Calculated properties

With ωB97M-V//ωB97X-D3(BJ), we obtain for non-resonant production of the La⁺/S⁻ ion pair by electron impact on gaseous LaS (remark: not checked against measurements; unsure, as CCSD(T) disagrees; an atom's spin-orbit lowering may be too small) a 0 K thermochemical threshold energy of 8.98 eV. Calculations on the coincidence interface of RuAl(110) with Ti-terminated TiN(111) (near-coincidence 13:21 cell, rotated through 11.3°, TiN layer under 1.7% and -1.2% in-plane strain) with RPBE (remark: not checked against measurements; an idealized interface) yield a work of separation between the interfacial RuAl layer and the rest of the RuAl of 3.51 J/m². With transition-state theory on r2SCAN+rVV10 (no better than guessing on published processes), we obtain for the initial uptake of HfI4 after the inhibitor acetylacetone (enol) (100 Pa; a full layer wherever it stays) on bare Cu(111) versus amorphous SiO2 with 4.1 OH per nm² (precursor at 10 Pa) (remark: this method missed its lab check on sticking probabilities; first steps on ideal surfaces, not a film's selectivity; one patch of a glass that a learned potential made; the reference surface relaxed to a lower form; the slab has a lower form; this approach missed its lab check on selectivity; uptake on Cu(111) is rough) a log10 of the uptake rate ratio of Cu(111) to SiO2 at 150 °C of -3.5, a log10 of the uptake rate ratio of Cu(111) to SiO2 at 250 °C of -4.0 and a log10 of the uptake rate ratio of Cu(111) to SiO2 at 350 °C of -4.2. Calculations on an ordered alloy with Sc on 1 of 4 Al sites in AlN (space group P63mc) (wurtzite structure, neutral Al3ScN4 cell of symmetry P3m1, Sc fills whole (0001) planes, in shear on (10-10) along [-12-10], other stresses relaxed) with r2SCAN yield a bond distance r_Al–N (bond with the largest elongation, shear strain 17.5%) of 1.979 Å, a bond distance r_Al–N (bond with the largest elongation, shear strain 21%) of 1.987 Å, a bond distance r_Al–N (bond with the largest elongation, shear strain 22.8%) of 1.990 Å and a bond distance r_Al–N (bond with the largest elongation, shear strain 24.5%) of 1.992 Å. With PW6B95-D3(BJ)//ωB97X-D3(BJ), we obtain for the gas-phase ligand exchange GaF3 + AlI3 → GaF2I + AlFI2 (remark: not checked against measurements) an enthalpy of reaction at 298 K of -82.6 kJ mol⁻¹. Calculations on a C atom (bonded to 3 H and C; one of 3 alike) of intact adsorbed Y(MeCp)3 on silanol-terminated SiO2 (α-cristobalite, (101) face) with 4.9 single ≡Si–OH sites per nm² (adsorbate coverage of 0.61 per nm²) with PBEsol ΔSCF on r2SCAN+rVV10 geometries (remark: its lab check passed, but had no case like this) yield a C 1s binding energy (referenced to the vacuum level of the adsorbate-free surface, calibrated to one measured line) of 290.10 eV. Calculations on a single F-for-O substitution in an amorphous oxide with cation composition In:Ga:Zn = 1:3:2 (at an O site with original bond lengths of 1.86, 1.87 and 2.19 Å (Ga–O) and 2.30 Å (In–O)) with HSE06 (remark: a learned potential made the glass; not checked against measurements; one site in one model) yield an energy of reaction of ½F2 with the oxygen vacancy of charge 0 to give a filled site of charge +1 (Fermi level at the bottom of the conduction band, negative if energetically favourable) of -3.79 eV and an energy of reaction of ½F2 with the oxygen vacancy of charge +2 to give a filled site of charge +1 (Fermi level at the bottom of the conduction band, negative if energetically favourable) of -4.38 eV. Calculations on a H atom occupying a N lattice site (H(N)) in α-silicon nitride (Wyckoff 2a site, 3-fold coordinated by Si, mean neighbour distance 1.73 Å) with G₀W₀@r2SCAN + r2SCAN relaxation energies (remark: a charge may not be stable; an unsure finite-size correction; the carriers may be the host's own; the host's gap may be too narrow; not converged with the cell's size; not checked against measurements) yield a transition level (-2/-4) above Ev of 6.29 eV.